First-principles data

With r²SCAN on r²SCAN+rVV10 geometries, we obtain for a free-standing (-111) slab of monoclinic (P21/c) Hf0.5Zr0.5O2 with 6 cation layers (Hf and Zr in alternate planes, with 2 H2O taken up on each face, doped with 2 Y for Hf and 1 O vacancy per 44 Å² cell, dopants in the outermost cation layer at the face with the higher vacuum level before doping) (remark: the same calculation in r2SCAN+rVV10 missed its lab check) a segregation energy relative to the middle of the film (negative = favorable) of -0.870 eV per Y.